bare Ru(0001), reaction [CH2O3S]H* + RuO4 → [CH2O3S]ORuO2(OH)* at a full inhibitor layer of methanesulfonic acid (bound by MeSO3H → CH3SO3* + ½ H2; 5.7 per nm²), 1.57 nm² cell, gas at 10 Pa / transition-state theory on r2SCAN+rVV10 (remark: not checked against measurements; each molecule is taken to wait as the bound ion; the adsorbed precursor is ionized, so this holds only at about one per cell; with estimated vibrations) / log10 of the net turnover frequency in s⁻¹ at 250 °C, neglecting competing reactions -1.3 / log10 of the net turnover frequency in s⁻¹ at 350 °C, neglecting competing reactions 0.6
a-HfO2 with a surface OH coverage of 6.7 per nm², reaction O-H* + HfCl4 → O-HfCl3* + HCl at a full inhibitor layer of butyl(dimethylamino)dimethylsilane (bound by SiMe2(nBu)(NMe2) + H* → SiC6H15* + C2H7N; 2.5 per nm²), less one molecule per cell,, 1.19 nm² surface unit cell, gas-phase pressure of 10 Pa / transition-state theory on r2SCAN+rVV10 (remark: not checked against measurements; one patch of a glass that a learned potential made; with estimated vibrations) / log10 of the net turnover frequency in s⁻¹ at 150 °C, neglecting competing reactions 0.0 / log10 of the net turnover frequency in s⁻¹ at 250 °C, neglecting competing reactions 2.5 / log10 of the net turnover frequency in s⁻¹ at 350 °C, neglecting competing reactions 3.6
SiOCH model surface of methylated a-SiO2 (2.8 Si-CH3/nm², 1.4 OH/nm²), reaction O-H* + CCTBA → O-Co2(CO)6(C6H10·H)* (CCTBA = dicobalt hexacarbonyl tert-butylacetylene), 1.45 nm² surface unit cell, gas-phase pressure of 10 Pa / transition-state theory on rev-vdW-DF2//r2SCAN+rVV10 (remark: this method missed its lab check on sticking probabilities; a lower path may exist; one patch of a glass that a learned potential made; the product can fall back, so it assumes a further step that takes 1 s; the slab may have a lower form; with estimated vibrations) / log10 of the net turnover frequency in s⁻¹ at 150 °C, neglecting competing reactions -21.5 / log10 of the net turnover frequency in s⁻¹ at 250 °C, neglecting competing reactions -20.5 / log10 of the net turnover frequency in s⁻¹ at 350 °C, neglecting competing reactions -19.8 / log10 of the net turnover frequency in s⁻¹ at 450 °C, neglecting competing reactions -19.3
NiAl(110) (clean surface), reaction Hf(NMe2)4 → Hf(NMe2)3* + NMe2* (Hf(NMe2)4 = tetrakis(dimethylamido)hafnium) at a full inhibitor layer of butanethiol (bound by BuSH → C4H9S* + ½ H2; 6.5 per nm²), less one molecule per cell,, 0.92 nm² surface unit cell, gas-phase pressure of 10 Pa / transition-state theory on rev-vdW-DF2//r2SCAN+rVV10 (remark: not checked against measurements; a lower path may exist; a product has no bond to the surface, and might desorb; a surface atom is drawn up, over an unknown barrier; an inhibitor lifts off the surface, over an unknown barrier; an unconfirmed saddle; includes a rearrangement of the surface; the inhibitors move aside, over an unknown barrier; the product can fall back, so it assumes a further step that takes 1 s; the reference layer relaxed to a lower form; with estimated vibrations) / log10 of the net turnover frequency in s⁻¹ at 150 °C, neglecting competing reactions -37.5 / log10 of the net turnover frequency in s⁻¹ at 250 °C, neglecting competing reactions -34.1 / log10 of the net turnover frequency in s⁻¹ at 350 °C, neglecting competing reactions -31.8
model ruthenium native oxide, disordered RuO2 on Ru(0001), OH density 3.8 per nm², reaction O-H* + Ru(EtCp)2 → O-Ru(EtCp)* + EtCpH (Ru(EtCp)2 = bis(ethylcyclopentadienyl)ruthenium) at a full inhibitor layer of aniline (bound by aniline + OH* → C6H6N* + H2O; 3.8 per nm²), less one molecule per cell,, 1.57 nm² surface unit cell, gas-phase pressure of 10 Pa / transition-state theory on optB88-vdW//r2SCAN+rVV10 (remark: not checked against measurements; its electronic state is in doubt; one patch of a glass that a learned potential made; with estimated vibrations) / log10 of the net turnover frequency in s⁻¹ at 150 °C, neglecting competing reactions -13.5 / log10 of the net turnover frequency in s⁻¹ at 250 °C, neglecting competing reactions -9.0 / log10 of the net turnover frequency in s⁻¹ at 350 °C, neglecting competing reactions -7.6
hydroxyl-covered hexagonal La2O3(0001) (OH coverage 10.0 nm⁻²), reaction Ru(tmm)(CO)3 → RuC7H6O3* (in which the surface's O-H bond parts; Ru(tmm)(CO)3 = tricarbonyl(trimethylenemethane)ruthenium) at a full inhibitor layer of aniline (bound by aniline + OH* → C6H6N* + H2O; 3.3 per nm²), 1.20 nm² surface unit cell, gas-phase pressure of 10 Pa / transition-state theory on r2SCAN+rVV10 (remark: not checked against measurements; includes a rearrangement of the surface; other bonds change too; the inhibitors move aside, over an unknown barrier; the slab has a lower form; the surface has many forms, and lower ones may exist; with estimated vibrations) / log10 of the net turnover frequency in s⁻¹ at 150 °C, neglecting competing reactions -15.4 / log10 of the net turnover frequency in s⁻¹ at 250 °C, neglecting competing reactions -12.7 / log10 of the net turnover frequency in s⁻¹ at 350 °C, neglecting competing reactions -11.2
pristine cubic TaN(100), distorted, reaction [C2H3O2]* + MoO2Cl2 → Cl* + [C2H3O2]MoO2Cl* at a full inhibitor layer of acetic acid (bound by AcOH → C2H3O2* + ½ H2; 5.2 per nm²), 1.54 nm² surface unit cell, gas-phase pressure of 10 Pa / transition-state theory on r2SCAN+rVV10 (remark: not checked against measurements; an unconfirmed saddle; in the adsorbed product the ligand only bridges to the surface; its electronic state is in doubt; the adsorbed precursor is ionized, so this holds only at about one per cell; the ideal slab's distortion is peculiar to this cell; the product can fall back, so it assumes a further step that takes 1 s; with estimated vibrations) / log10 of the net turnover frequency in s⁻¹ at 250 °C, neglecting competing reactions -9.0 / log10 of the net turnover frequency in s⁻¹ at 400 °C, neglecting competing reactions -10.3 / log10 of the net turnover frequency in s⁻¹ at 550 °C, neglecting competing reactions -11.2
TiN(100) (clean surface), reaction [C2H5S]* + Mo(CO)6 → [C2H5S]Mo(CO)5* + CO at a full inhibitor layer of ethanethiol (bound by EtSH → C2H5S* + ½ H2; 5.0 per nm²), less one molecule per cell,, 1.78 nm² surface unit cell, gas-phase pressure of 10 Pa / transition-state theory on rev-vdW-DF2//r2SCAN+rVV10 (remark: not checked against measurements; other bonds change too; with estimated vibrations) / log10 of the net turnover frequency in s⁻¹ at 150 °C, neglecting competing reactions -8.3 / log10 of the net turnover frequency in s⁻¹ at 250 °C, neglecting competing reactions -7.1 / log10 of the net turnover frequency in s⁻¹ at 350 °C, neglecting competing reactions -6.3